Co2Cu [I4/mmm], (110) surface, 5.4 Å film
functional: GGA-PBE
magnetic moment: 1.2 μB per atom

L11 CoPt [R-3m], (10-10) surface, 4.6 Å film
functional: GGA-PBEsol
magnetic moment: 1.2 μB per atom

MnFe2Co [Imma, No. 74]
functional: GGA-PBE
magnetic moment: 2.0 μB per atom

VCrO2Cl2, sheet
functional: RPBE+U
magnetic moment: 0.8 μB per atom

(110) Heusler CrFe2Al surface, film 7.9 angstroms in thickness
functional: GGA-PBE
remark: doubtful
magnetic moment: 0.2 μB per atom

CuSn3O4 [I4mm]
functional: rev-vdW-DF2
magnetic moment: 0.0 μB per atom

Ge2MnTe4 [R3m, No. 160], isolated sheet, 1L
functional: rev-vdW-DF2
magnetic moment: 0.4 μB per atom

(0001) hcp nickel surface [P63/mmc, No. 194], film 6.1 angstroms in thickness
functional: LDA
magnetic moment: 0.6 μB per atom

MnCoPtNi [Imma, No. 74]
functional: GGA-PBEsol
magnetic moment: 1.2 μB per atom

Mn2ZnAl [P4/mmm], (110) surface, 3.9 Å film
functional: GGA-PBEsol
magnetic moment: 1.8 μB per atom

VSn2S6 [C2/m], sheet, 2 layers
functional: PBE+D3(BJ)
magnetic moment: 0.1 μB per atom

(110) Ti2CrN3 surface [I4/mmm, No. 139], film 6.3 angstroms in thickness
functional: GGA-PBE
magnetic moment: 0.4 μB per atom

ordered TiCl1.5Br1.5 [Pm, No. 6]
functional: HSEsol
magnetic moment: 0.0 μB per atom

MnFe2Ni3 [P2/m, No. 10]
functional: WC
magnetic moment: 1.4 μB per atom

Cr2Br3Cl3, sheet
functional: GGA-PBE
magnetic moment: 0.8 μB per atom

L12 FeNi3 [Pm-3m]
functional: GGA-PBEsol
magnetic moment: 1.2 μB per atom
experiment: saturation moment per atom = 1.2 μB (Cu3Au type, 0 K, ordered state)